Task: estimate the r2SCAN+rVV10 result for the Ag(001)–Zr-ended SrZrO3(010) interface.
Answer: spacing 2.30 Å